* CsCl-type AlIr: HSE12 (remark: without LO-TO splitting) highest phonon wavenumber at q = 0 (without LO–TO splitting) 296 cm-1
* Al<sub>3</sub>CuRu<sub>2</sub> in No. 10: SCAN near-Fermi-level density of states (DOS, window half-width ≈ 0.4 eV) 0.284 states/eV per atom